Simulation summary

Q: What does PET-OMat-S (machine-learned potential) give for V$_{\mathrm{C}}^{0}$ (site 3 of 3) in SnSi$_{4}$C$_{5}$ (I$\bar{4}$m2) (50-atom cell, from the pure elements)?
A: The defect formation energy is 1.19 eV.

Q: What does HSE06@PBE give for a two-dimensional crystal of W$_{2}$Mo$_{2}$Te$_{5}$Se$_{3}$?
A: The calculated band gap is 1.72 eV.

Task: estimate the DFT (LDA) result for Zn2SnSiO6 (R3).
Answer: energy of formation -2.14 eV/atom

Task: estimate the revTPSS result for TaNb3CN3 (P4mm).
Answer: density of states within about 0.4 eV of the Fermi level 0.399 states/eV per atom

Q: What does SCAN give for Y2Pt2SnGe (P-4m2)?
A: The calculated band gap is 0.00 eV.

Task: estimate the DFT (PBEsol) result for Ga$_{3}$AlP$_{3}$As (R3m).
Answer: volume 20.8 Å³/atom

Q: What does DFT (PBE) give for TaMoS$_{2}$Se$_{2}$ (P$\bar{6}$m2) (under -3% of biaxial strain in the (0001) plane (on the ordered crystal's own axes)) (remark: doubtful)?
A: The density of states within about 0.4 eV of the Fermi level is 0.433 states/eV per atom.

Task: estimate the DFT (LDA) result for Li$_{\mathrm{Pd}}^{0}$ in LiPd$_{2}$Sb (Fm$\bar{3}$m) (32-atom cell).
Answer: density of states within about 0.4 eV of the Fermi level 0.423 states/eV per atom

Task: estimate the MACE-MPA-0 (machine-learned potential) result for a two-dimensional crystal of SnBiSbTe$_{4}$ (R3m) (1 layer) (remark: doubtful: it includes the strain energy of another functional's geometry).
Answer: energy of formation -0.24 eV/atom

Task: estimate the DFT (PBEsol) result for a film, in (001) orientation, of nickel monosilicide (about 11 Å thick, with Pt for the outermost Ni).
Answer: work function 4.67 eV

Q: What does PBE+D3(BJ) give for Ga4AlP5 (I-4m2)?
A: The hole mass (harmonic mean over directions) is 0.237 m_e.

Q: What does DFT (PBEsol) give for Cs$_{2}$Pb$_{2}$BrCl$_{5}$ (I4/mmm)?
A: The volume is 36.1 Å³/atom.

Q: What does DFT (PBEsol) give for the (10-11) surface of trigonal Te (P3221) (5.3 Å film)?
A: The surface energy is 0.37 J/m2.

Q: What does DFT (r2SCAN) give for Si$_{\mathrm{i}}^{0}$ in YScSi$_{2}$O$_{7}$ (C2/m) (44-atom cell)?
A: The calculated widest gap near the Fermi level is 2.522 eV and the calculated gap between filled and empty levels is 1.689 eV.

Task: estimate the LAK result for Cr$_{\mathrm{W}}$ in WMo$_{2}$ (P$\bar{3}$m1) (11.1% Cr).
Answer: density of states within about 0.4 eV of the Fermi level 0.543 states/eV per atom

Task: estimate the HSE06@PBE result for the (10-10) surface of wurtzite CdTe (P63mc) (8.1 Å film).
Answer: electron affinity 3.76 eV
In the lab, CdTe (cubic, F-43m) shows an electron affinity of 4.28 eV.

Task: estimate the PW91 result for Ca2OsH6 (Fm-3m).
Answer: static permittivity 11.5

Q: What does DFT (r2SCAN) give for V$_{\mathrm{Mg}}^{0}$ (next to 2 Au and 10 Mg) in Mg$_{5}$Au (R32) (24-atom cell, Mg-rich)?
A: The defect formation energy is 0.80 eV.

Task: estimate the DFT (r2SCAN) result for Bi$_{4}$O$_{4}$I$_{3}$Br (Pm).
Answer: energy of formation -1.08 eV/atom

Task: estimate the HSE06@PBE result for a two-dimensional crystal of MoSeTe (P$\bar{3}$m1) (2 layers).
Answer: ionization energy 5.50 eV

Q: What does DFT (r2SCAN) give for the (11-20) surface of InGaAs2 (P3m1) (8.3 Å film)?
A: The surface energy is 0.49 J/m2.

Q: What does r²SCAN+rVV10 give for a sheet of VCrP2Se8 (C2) (2 layers)?
A: The mean distance to the nearest neighbour is 2.257 Å, the height between the outermost atoms is 10.44 Å and the mean spacing of the layers is 6.474 Å.

Task: estimate the DFT (PBE) result for a neutral P vacancy in Na4AuCuP2 (C2/m) (32-atom cell).
Answer: mean outward shift of the defect site's first shell of neighbours 0.023 Å and largest shift of a host atom 0.198 Å

Task: estimate the HSE06+D3(BJ) result for a two-dimensional crystal of BiSbBr$_{6}$ (C2) (2 layers).
Answer: ionization energy 7.25 eV